{"formula": "N₂ScTa", "sg": "P6₃/mmc, hexagonal", "case": "Cᵢ center", "xc": "r²SCAN", "single-atom carbon binding energy in the host [eV]": -5.64, "lattice volume expansion due to a single carbon interstitial [Å3]": 12.6, "difference in total cell magnetic moment (with minus without one interstitial C atom) [Bohr magnetons]": 0.00}